{"compound": "LaNiAsH", "space_group": "P3m1", "method": "r²SCAN", "mass density [g/cm³]": 7.13, "E_compound − E_competing phases [meV/atom]": -30, "crystal binding energy relative to isolated atoms [eV per atom]": 4.46, "DOS at EF [per eV per atom]": 0.35}
{"compound": "NH₄Cl phase III", "method": "r²SCAN+D4", "mass density [g/cm³]": 1.61, "E_compound − E_competing phases [meV/atom]": -85, "measured": "NH4Cl (sal ammoniac, Pm-3m): density 1.527 g/cm³"}
{"compound": "ZnAl", "space_group": "P-6m2", "method": "GGA-PBEsol", "mass density [g/cm³]": 4.99, "DOS at EF [per eV per atom]": 0.36}
{"compound": "half-Heusler SnAuSc", "space_group": "F4̄3m", "method": "r²SCAN+rVV10", "mass density [g/cm³]": 8.97, "E_compound − E_competing phases [meV/atom]": -158, "crystal binding energy relative to isolated atoms [eV per atom]": 4.69}
{"compound": "SeO2", "space_group": "P212121", "method": "r²SCAN", "mass density [g/cm³]": 4.00, "E_compound − E_competing phases [meV/atom]": 23, "crystal binding energy relative to isolated atoms [eV per atom]": 3.42, "measured": "SeO2 (downeyite, P42/mbc): density 4.161 g/cm³ (X-ray)"}
{"compound": "Ni₃TeO₆", "space_group": "R3", "method": "r²SCAN", "mass density [g/cm³]": 6.42, "E_compound − E_competing phases [meV/atom]": -35, "crystal binding energy relative to isolated atoms [eV per atom]": 4.50}
{"compound": "BeV", "space_group": "P4/mmm", "method": "r²SCAN", "mass density [g/cm³]": 4.63, "crystal binding energy relative to isolated atoms [eV per atom]": 4.23, "DOS at EF [per eV per atom]": 0.824}
{"compound": "La2RuON2", "space_group": "Imm2", "method": "GGA-PBE", "mass density [g/cm³]": 7.63, "E_compound − E_competing phases [meV/atom]": 5, "crystal binding energy relative to isolated atoms [eV per atom]": 6.33, "DOS at EF [per eV per atom]": 0.25}
{"compound": "SnSiP", "space_group": "P3̄m1", "method": "optB86b-vdW", "mass density [g/cm³]": 4.34, "E_compound − E_competing phases [meV/atom]": 61, "DOS at EF [per eV per atom]": 0.35}
{"compound": "In₂Rb₃As₃", "space_group": "P6̄2m", "method": "r²SCAN+rVV10", "mass density [g/cm³]": 4.27, "crystal binding energy relative to isolated atoms [eV per atom]": 2.63}
{"compound": "Cs4MgIBr5", "space_group": "Cc", "method": "r²SCAN", "mass density [g/cm³]": 3.83, "E_compound − E_competing phases [meV/atom]": 21, "crystal binding energy relative to isolated atoms [eV per atom]": 3.03}
{"compound": "NbTi₂ScB₄", "space_group": "Pmm2", "method": "r²SCAN", "mass density [g/cm³]": 5.01, "E_compound − E_competing phases [meV/atom]": 85, "crystal binding energy relative to isolated atoms [eV per atom]": 6.35, "DOS at EF [per eV per atom]": 0.35}
{"compound": "Sn₃BaSb₄", "space_group": "Pm3̄m", "method": "GGA-PBEsol", "mass density [g/cm³]": 6.45, "DOS at EF [per eV per atom]": 0.98}
{"compound": "Ir₂Li₃", "space_group": "R3̄m", "method": "r²SCAN", "mass density [g/cm³]": 9.64, "E_compound − E_competing phases [meV/atom]": 120, "crystal binding energy relative to isolated atoms [eV per atom]": 3.98, "DOS at EF [per eV per atom]": 0.65}
{"compound": "K3Au3P2", "space_group": "R-3m", "method": "r²SCAN+rVV10", "mass density [g/cm³]": 6.16, "E_compound − E_competing phases [meV/atom]": -42, "crystal binding energy relative to isolated atoms [eV per atom]": 3.20}
{"compound": "AlCu₄Li", "space_group": "F4̄3m", "method": "r²SCAN", "mass density [g/cm³]": 6.13, "crystal binding energy relative to isolated atoms [eV per atom]": 3.54, "DOS at EF [per eV per atom]": 0.406}
{"compound": "In2AlAsTe3", "space_group": "Pm", "method": "GGA-PBE", "mass density [g/cm³]": 5.04, "E_compound − E_competing phases [meV/atom]": 34, "crystal binding energy relative to isolated atoms [eV per atom]": 2.94, "DOS at EF [per eV per atom]": 0.01}
{"compound": "SbBO₄", "space_group": "I4̄", "method": "r²SCAN+rVV10", "mass density [g/cm³]": 4.26, "E_compound − E_competing phases [meV/atom]": 178, "crystal binding energy relative to isolated atoms [eV per atom]": 5.18}
{"compound": "Nb₃Hf₂", "space_group": "R3̄m", "method": "GGA-PBE", "mass density [g/cm³]": 10.73, "E_compound − E_competing phases [meV/atom]": 88, "crystal binding energy relative to isolated atoms [eV per atom]": 6.67, "DOS at EF [per eV per atom]": 1.45}
{"compound": "LaKF₄", "space_group": "P4/mmm", "method": "r²SCAN", "mass density [g/cm³]": 4.11, "E_compound − E_competing phases [meV/atom]": 19, "crystal binding energy relative to isolated atoms [eV per atom]": 5.39}
{"compound": "MoO₃H", "space_group": "P1", "method": "r²SCAN+rVV10", "mass density [g/cm³]": 4.61, "crystal binding energy relative to isolated atoms [eV per atom]": 5.10}
{"compound": "HfAu4", "space_group": "C2/c", "method": "r²SCAN", "mass density [g/cm³]": 17.96, "E_compound − E_competing phases [meV/atom]": 48, "crystal binding energy relative to isolated atoms [eV per atom]": 4.39, "DOS at EF [per eV per atom]": 0.32}
{"compound": "AlRuFe₂", "space_group": "F4̄3m", "method": "r²SCAN", "mass density [g/cm³]": 7.80, "E_compound − E_competing phases [meV/atom]": 101, "crystal binding energy relative to isolated atoms [eV per atom]": 5.06, "DOS at EF [per eV per atom]": 0.58}
{"compound": "Pd₉SrAs₂P₃", "space_group": "P6₃/mmc", "method": "r²SCAN", "mass density [g/cm³]": 8.14, "E_compound − E_competing phases [meV/atom]": 41, "crystal binding energy relative to isolated atoms [eV per atom]": 4.22, "DOS at EF [per eV per atom]": 0.49}